Simulation summary

compound	space group	case	theory	Q_Bader(Ca), lowest-energy state [e]	Ca magnetic moment in the lowest-energy configuration [Bohr magnetons]	defect relaxation volume in the ground state [Å³]	shortest Ca-C distance in the lowest-energy state [Å]
NbC	Fm-3m	Ca migration by the vacancy mechanism, on Nb's site, paired with a vacancy of Nb	r2SCAN	1.27	0	2.2	2.33